lithium beryllium oxide (Li6BeO4) (space group C2/c) | HSE06 | computed least direct gap: 7.29 eV
AsSe2Ta3 (space group P-62m) | PBEsol | formation energy: -0.49 eV/atom
Cl4S2SnZn2 (space group P-4m2) | r2SCAN+rVV10 with independent particles and HSE06's gap, at 589 nm | birefringence at 589 nm, if that lies below the direct gap: 0.007 | refractive index at 589 nm, if that lies below the direct gap: 2.06
MoO3-II (space group P21/m) | full matrix elements in PBEsol, on HSE06's bands | hole mobility from full matrix elements: 10 cm²/(V s)